Within r²SCAN, Bi2PtO4 (space group P4/ncc, tetragonal) is found to have a permittivity at 633 nm (ε1) of 6.7 and a permittivity at 633 nm (ε2) of 1.1.
Sn4Se3S (space group P2/c) was studied in r2SCAN+rVV10, where its electrons per atom (filled shells, Sn 5s) equals 1.9, its band centre from the Fermi level (filled shells, Sn 5s) equals -6.40 eV, its electrons per atom (filled shells, Sn 5p) equals 1.7, its electrons per atom (filled shells, Se 4p) equals 4.5, its band centre from the Fermi level (filled shells, Se 4p) equals -3.72 eV and its electrons per atom (filled shells, S 3p) equals 4.6.
La2CuAu3 (space group Pmm2, orthorhombic) was studied in r²SCAN, where its states at Fermi level with spin-orbit coupling equals 0.65 per eV per atom.
CaMg3In4 (space group P4/mmm) was studied in r²SCAN, where its reflectance (450 nm) equals 71 %, its reflectance (550 nm) equals 72 %, its reflectance (633 nm) equals 80 % and its reflectance (650 nm) equals 81 %.
Within r2SCAN+rVV10 shifted to the HSE06 gap, CsRbSiS3 (space group C2/m, monoclinic) is found to have an onset of direct absorption at 1 per μm of 4.44 eV, a computed onset above band gap of 0.45 eV, an onset of direct absorption at 10 per μm of 4.94 eV, a direct absorption at 589 nm of 0.00 per μm and an efficiency of an ideal solar cell 0.5 μm thick by direct absorption of 0.0 %.
Sr2CoTiO6 (space group Fm-3m, cubic) was studied in r2SCAN+U, where its largest spin moment within a sphere equals 0.96 μB.
Within r²SCAN, Y6Pt13Ga4 (space group Im-3m, cubic) is found to have a states at the Fermi level per eV per atom of its element (Y 4d) of 0.40, a states at the Fermi level per eV per atom of its element (Pt 5d) of 0.11, a states at the Fermi level per eV per atom of its element (Ga 4s) of 0.027 and a states at the Fermi level per eV per atom of its element (Ga 4p) of 0.27.
Hf5MoN6 (space group C2/m, monoclinic) was studied in r²SCAN, where its states at the Fermi level per eV per atom of its element (Hf 5d) equals 0.56, its states at the Fermi level per eV per atom of its element (Mo 4d) equals 0.70 and its states at the Fermi level per eV per atom of its element (N 2p) equals 0.12.